{"compound": "VCuI2F", "space_group": "P2/m, no. 10", "method": "PET-OMat-S (machine-learned potential)", "lowest optical phonon at the zone centre (negative if imaginary) [cm⁻¹]": -162.8}
{"compound": "LiFe2ZnAs2 (lithium iron zinc arsenide)", "space_group": "P4mm, no. 99", "system": "-1% uniaxial strain along [001]", "method": "MACE-MPA-0 (machine-learned potential)", "lowest optical phonon at the zone centre (negative if imaginary) [cm⁻¹]": 100.7}
{"compound": "TiSi", "space_group": "Cmmm", "system": "+1% uniaxial strain along [010]", "method": "DFT-PBE", "lowest optical phonon at the zone centre (negative if imaginary) [cm⁻¹]": 115.4}
{"compound": "β-LiAl", "space_group": "Fd-3m", "system": "-1% biaxial strain in the (111) plane", "method": "DFT-PBE", "lowest optical phonon at the zone centre (negative if imaginary) [cm⁻¹]": 275.3}